DFT results

a free-standing (001) film of 3 cation layers cut from α-PbO2-type (Pbcn) GeO2, indexed on a 4.3 × 5.3 × 4.8 Å cell, bare; HSE06 on r2SCAN+rVV10 geometries (remark: not checked against measurements); bulk energy difference ΔE (parent crystal minus P42/mnm rutile): 114.9 meV per cation